We ran DFT (PBEsol) on the Σ7 (321)[-111] symmetric tilt grain boundary in fcc Cu (uniaxial strain along the GB normal at 0 K with no lateral strain, 50-site bicrystal supercell, shortest dimension 4.4 Å, 12 Å between GBs, E_cut = 450 eV, zero strain at the clean bicrystal length, positive in tension) and found that its σn at ε = 16.5% is 17.7 GPa. When the (101)[010] symmetric tilt grain boundary in C11b MoSi2 (uniaxial strain along the GB normal at 0 K with no lateral strain, 30-site bicrystal supercell, shortest dimension 3.2 Å, 15 Å between GBs, E_cut = 450 eV, zero strain at the clean bicrystal length, positive in tension) is calculated with r2SCAN meta-GGA, the σn at ε = 0% is 0.1 GPa, the σn at ε = 3% is 12.3 GPa, the σn at ε = 6% is 22.4 GPa, the σn at ε = 9% is 30.3 GPa, the σn at ε = 12% is 36.2 GPa and the σn at ε = 15% is 40.1 GPa.